Calculated properties

| Crystal | Case | Functional | Remark | Result |
|---|---|---|---|---|
| bare Mo(110) slab | reaction Mo(PhEt)2 → C16H19Mo* + H* (by C-H scission; Mo(PhEt)2 = bis(ethylbenzene)molybdenum) at a full inhibitor layer of bis(dimethylamino)dimethylsilane (bound by SiMe2(NMe2)2 → SiC6H17N2* + ½ H2; 2.0 per nm²), simulation cell cross-section 1.54 nm² | r2SCAN+rVV10 | not checked against measurements; a structure isn't fully relaxed; the inhibitors move aside, over an unknown barrier | transition-state energy (relative to the separated reactants) 0.60 eV; shift of the transition-state energy by the inhibitor (inhibited less uninhibited surface, each at its best site) 4.13 eV; reaction energy (from the separated reactants to the adsorbed products) -0.56 eV |
| A15 Mo₃Si | r2SCAN-optimized geometry | r2SCAN + Boltzmann transport with a constant relaxation time | this method missed its lab check on Hall coefficients for a constant mean free path; the mean Hall coefficient's sign depends on the scattering that is assumed | ordinary weak-field Hall coefficient at 295 K (negative if electron-like) 0.163 ×10⁻¹⁰ m³/C |